diamond cubic elemental silicon (Fd-3m), boron substitutional adjacent to iron in an interstitial position, charge 0, spin 3/2, about C3v symmetry, nucleus: Si with 4 Si at 2.36 to 2.47 Å and 1 Fe at 2.41 Å, 2.41 Å from the atom with the most spin, mean of 3 alike | DD-PBE0 on HSE06 geometries | N↑ − N↓ in the atom's Voronoi cell 0.074 electrons
gaseous allyl, name: allyl radical | ωB97X-D3(BJ) | shortest C–H bond length 1.083 Å | longest C–H bond length 1.088 Å | C–C bond length 1.381 Å
amorphous Si₂N₂O surface terminated with 1.7 NH₂, 3.4 OH and 3.4 NH groups per nm², reaction O-H* + SnCl4 → O-SnCl3* + HCl, surface cell area 1.18 nm² | HSE06-D3(BJ)//r2SCAN+rVV10 (remark: r2SCAN+rVV10 missed its lab check on barriers; its edge-sharing tetrahedra may be unusually reactive; one patch of a glass that a learned potential made; the slab has a lower form) | activation energy from the adsorbed state 0.95 eV | ETS − E(separated reactants) -0.41 eV
Te-doped 3C-SiC (F-43m) with 3.12% of the Si sites substituted (1.5×10²¹ cm⁻³), periodic dopant array, charge state q = 0, cell fixed to the undoped r2SCAN lattice, local symmetry -43m | r²SCAN (remark: not checked against measurements; another form is close in energy, and other methods may prefer it) | Δ_SOC(EF − EC) for the undoped host with rigid bands at the same electron concentration n 0.000 eV
CH3O adsorbed on Ir(111) precovered with 11.6 F per nm², 1.03 nm² cell | RPBE//rev-vdW-DF2 (remark: the same calculation in rev-vdW-DF2 missed its lab check on clean surfaces) | formation energy relative to CH₄(g), H₂O(g) and H₂(g) 1.35 eV | adsorption energy penalty vs. the clean surface (positive = weaker binding) -0.63 eV
RuAl(110) (clean surface), C atom (in C6H18N3Sn; bonded to 3 H and N; C-N 1.44 Å; one of 5 alike) of reacted Sn(NMe2)4 (split into C6H18N3Sn (on Al and Ru) and C2H6N (on Al and Ru)), adsorbate coverage of 1.00 per nm² | RPBE ΔSCF on r2SCAN+rVV10 geometries (remark: its lab check passed, but had no case like this; other products may be lower) | C 1s core-level binding energy (CLBE, Fermi-level reference, aligned to one measured peak) 285.06 eV
gas-phase reaction SiCl2(OH2) → SiCl2 + H2O | CCSD(T)//PBE0-D3(BJ) (remark: not checked against measurements) | bond dissociation enthalpy at 298 K 39.9 kJ/mol
amorphous gallium zinc oxide with an atomic Ga:Zn ratio of 2:1, O atom (of a hydroxyl; neighbours Ga at 2.00 Å (which has 3 O), Ga at 2.03 Å (5 O); H at 0.967 Å; 0.97 Å from the defect) at interstitial H (charge -1; as a hydroxyl; nearest metals Ga at 2.5 Å, Ga at 2.5 Å, Zn at 2.6 Å, Zn at 2.7 Å and Ga at 3.1 Å) | r²SCAN (remark: such values missed their lab check; a learned potential made the glass; metals trap two of the electrons, and in HSE06 such forms are almost never as stable as charge +1; includes a lasting rearrangement of the glass; the sign means little, as η is near 1) | nuclear quadrupole coupling constant C_Q of ¹⁷O -6.35 MHz | quadrupole asymmetry parameter η 0.94
bare NiAl(110), surface Al atom (bonded to 6 Ni and 4 Al, and to Br of the adsorbate; 0.1 Å below the adsorbate-free surface's top heavy atom; one of 2 alike) beside reacted Br2 (split into 2 × Br (on Al and Ni)), coverage 1.08 per nm² | r2SCAN+rVV10 (remark: other products may be lower) | shortest Al–Ni bond 2.41 Å | maximum Al–Ni bond length 2.60 Å | smallest bond length d(Al–Al) 2.81 Å | Al-Al bond length (max) 2.96 Å | aluminum–bromine bond distance to the adsorbate 2.52 Å
the gas-phase dissociative electron attachment e⁻ + SiCl2(SMe) → SiCl(SMe) + Cl⁻ | r2SCAN-D4//ωB97X-D3(BJ) (remark: not checked against measurements) | thermochemical threshold Eth(0 K) -0.48 eV
amorphous WO3 with 4.1 OH per nm² (a model of tungsten's native oxide), reaction C4H9S* + H2 → BuSH + H* at a full inhibitor layer of butanethiol (bound by BuSH + OH* → C4H9S* + H2O; 4.1 per nm²), 1.46 nm² cell, gas at 10 Pa | transition-state theory on r2SCAN+rVV10 (remark: this method missed its lab check on layers' densities and losses; one patch of a glass that a learned potential made; the loss may only thin the layer) | log10(net TOF / s⁻¹) at 150 °C, without competing reactions -14.7 | log10(net TOF / s⁻¹) at 250 °C, without competing reactions -11.4 | log10(net TOF / s⁻¹) at 350 °C, without competing reactions -9.2 | log10(net TOF / s⁻¹) at 450 °C, without competing reactions -7.6
gas-phase reaction ZnMe(OiPr) → ZnMe(OH) + propene | CCSD(T)//PBE0-D3(BJ) (remark: not checked against measurements) | ΔH‡_298K for a single step 257.6 kJ/mol
gas-phase dissociation MgCp(NCO) → Mg(NCO) + Cp | PBE0-D3(BJ)//ωB97X-D3(BJ) (remark: not checked against measurements) | bond dissociation energy at 0 K 3.48 eV
Nb2N (P-31m), Ni migration by the vacancy mechanism, on Nb's site, paired with a vacancy of Nb | r²SCAN | Bader charge of Ni in the lowest-energy configuration 0.06 e | m_Ni, lowest-energy state 0.0 μB | relaxation volume Ω_rel of the lowest-energy state -7.8 Å^3 | shortest Ni–N interatomic distance in the most stable configuration 1.95 Å
intermetallic RuTi (Pm-3m), Hᵢ diffusion | r2SCAN+rVV10 on rescaled r2SCAN geometries (remark: not checked against measurements) | migration energy for three-dimensional diffusion excluding zero-point energy 0.36 eV | 3D diffusion barrier with r2SCAN zero-point correction 0.34 eV
monoclinic (P21/c) Hf0.5Zr0.5O2 with Gd on 6.25% of the cation sites, Sc on 6.25% of the cation sites and compensating vacancies on 3.12% of the O sites, stress-free, one quasi-random Hf14Zr14Gd2Sc2O62 cell | r2SCAN+rVV10 | mean strain-clamped static permittivity, electronic plus ionic 18.0 | lowest principal low-frequency permittivity at constant strain, electronic plus ionic 15.3 | ε2^S (static, ε1^S ≤ ε2^S ≤ ε3^S, principal values) 18.5 | highest principal static relative permittivity at constant strain 20.2
Au self-diffusion along the Σ11 (113)[1-10] symmetric tilt grain boundary in fcc Au | r²SCAN (remark: this method missed its lab check) | diffusion activation energy along [1-10], including any defect formation 0.60 eV | diffusion activation energy along [33-2], including any defect formation 0.89 eV
sapphire (aluminum(III) oxide), lithium substitutional on aluminum, charge-state-specific ground-state geometry | HSE06 (remark: not checked against measurements) | lowest principal value of the force dipole tensor at defect charge q = 0 (positive when it dilates the crystal) -2.5 eV | middle principal value of the elastic dipole tensor Pij at q = 0 (positive = expands the crystal) 7.4 eV | largest principal value of the elastic dipole tensor in charge state 0 (positive for lattice expansion) 14.0 eV
amorphous Ga-Zn oxide (Ga:Zn = 1:1), O atom (bonded to 1 Ga and 2 Zn; 3.72 Å from the defect) at interstitial H (charge -1; as a hydroxyl; nearest metals Ga at 2.4 Å, Zn at 2.4 Å, Zn at 2.7 Å, Zn at 3.1 Å and Zn at 3.2 Å) | r²SCAN (remark: not checked against measurements; a learned potential made the glass; metals trap two of the electrons, and in HSE06 such forms are almost never as stable as charge +1; includes a lasting rearrangement of the glass; without the cell's charged background, about 0.2 eV higher per unit of positive charge; with the core hole its sign may differ) | initial-state O 1s binding energy relative to the average for oxygen in the defect-free film -0.39 eV | defect-induced initial-state shift in the O 1s binding energy of the same atom -0.11 eV
gas-phase dissociative electron attachment e⁻ + SiEt(OMe) → SiEt⁻ + OCH3 | ωB97M-V//ωB97X-D3(BJ) (remark: not checked against measurements) | thermochemical threshold Eth(0 K) 3.95 eV
reaction CNH2* → CNH* + H* on β-Mo2N(001) | non-spin-polarized r2SCAN+rVV10//rev-vdW-DF2 in VASP (remark: the same calculation in rev-vdW-DF2 missed its lab check; these minima needn't be the lowest) | forward barrier height from the neighbouring reactant-side minimum to the transition state 1.358 eV | barrier of the reverse reaction from the nearest minimum on the product side of the transition state 1.162 eV
clean (100)-oriented TiN surface, reaction [C4H7O]* + Hf(NMe2)4 → NMe2* + [C4H7O]Hf(NMe2)3* (Hf(NMe2)4 = tetrakis(dimethylamido)hafnium) at a full inhibitor layer of butanal (bound by butanal → C4H7O* + ½ H2; 5.6 per nm²), surface cell area 1.78 nm² | rev-vdW-DF2//r2SCAN+rVV10 (remark: not checked against measurements; from a constrained structure, not a true saddle) | ETS − E(separated reactants) 3.40 eV | activation energy from the adsorbed state 3.99 eV
amorphous HfO₂ with 6.7 × 10¹⁴ F atoms/cm², butanethiol adsorbed, surface cell area 1.19 nm² | optB88-vdW//r2SCAN+rVV10 (remark: not checked against measurements; includes a rearrangement of the surface; one patch of a glass that a learned potential made; the slab has a lower form) | ΔE_ads for the molecularly adsorbed state (negative = stable) -1.40 eV
ZrO₂ in space group Pca2₁ (No. 29), (111) film, biaxial in-plane strain of -3% | GGA-PBEsol (remark: not checked against measurements) | theoretical E_gap 3.91 eV
the reaction TaHF4* + H* → TaF4* + H2* on Al-terminated Al3Ta(110) | optB88-vdW//rev-vdW-DF2 (remark: the same calculation in rev-vdW-DF2 missed its lab check) | activation energy relative to the separately adsorbed reactants 0.69 eV
β-Si₃N₄(0001) surface with 6.0 NH₂ and 6.0 NH groups per nm², C atom (in CO; bonded to O, and to N and Si of the surface) of reacted CO (turned into CH2NO (with NH2 from the slab, on Si)), adsorbate coverage of 0.67 per nm² | r2SCAN on r2SCAN+rVV10 geometries (remark: other products may be lower) | Bader atomic charge q(C) in the electronic ground state 0.90 e
non-crystalline In–Ga–Zn oxide with [In]:[Ga]:[Zn] = 3:2:1, In atom (bonded to 5 O; 3.44 Å from the defect) at an O vacancy holding one H (charge +1; as H on metal; the missing O was bonded to 2 In, 1 Ga and 1 Zn; nearest metals Ga at 1.9 Å, Zn at 2.5 Å, In at 2.7 Å, In at 3.1 Å and In at 3.6 Å) | LAK on r2SCAN geometries (remark: such values missed their lab check, which had only other elements; a learned potential made the glass) | C_Q (e²qQ/h) of ¹¹⁵In 160 MHz
a 3-atom Al cluster on monolayer WSe2, unreacted with the surface | rev-vdW-DF2 (remark: the same calculation in r2SCAN+rVV10 missed its lab check) | energy of the heaped or upright form less the flat-lying form 0.22 eV
the gas-phase dissociative ionization e⁻ + As(O)H → AsO + H⁺ + 2 e⁻ | ωB97M-V//ωB97X-D3(BJ) (remark: not checked against measurements) | thermochemical threshold Eth(0 K) 15.93 eV
thermal ALD of CuAl2 on Al-terminated θ-CuAl2(001) from [CuI]3, then AlH3(N(CH3)3), doses: 10 Pa for 2 s then 100 Pa for 10 s, with 5 s purges | a mean-field microkinetic model on optB88-vdW//rev-vdW-DF2 (worse than guessing on published processes) (remark: this model missed its lab check; growth from the precursor alone may be false; saturation is unsure, as dense layers rebuild the surface; unlimited, CVD-like growth from an endless supply of gas, off the film's composition, with solid CuI favoured; the amount may depend on the film's assumed reach; the co-reactant alone keeps depositing its own metal; the outcome rests on a by-product's vapour pressure, which is very unsure) | net Al growth per cycle at 100 °C 19000 atoms/nm² | net Cu growth per cycle at 100 °C 84 atoms/nm²
titanium(IV) carbide (TiC) (Fm-3m), Zn impurity, rich conditions defined by equilibrium with the elemental solids or by vacancy formation energies falling to zero, other intermetallic or compound phases disregarded | PBEsol on r2SCAN geometries (remark: the same calculation in r2SCAN missed its lab check) | equilibrium activation energy for diffusion by the C vacancy mechanism, relative to its most stable site (Ti-rich limit) 2.71 eV | equilibrium activation energy Q for diffusion via C vacancies in the C-rich limit, measured from its lowest-energy site 3.38 eV
CF/W(110) | RPBE//rev-vdW-DF2 (remark: the same calculation in rev-vdW-DF2 missed its lab check) | formation energy relative to CH₄(g), HF(g) and H₂(g) 1.31 eV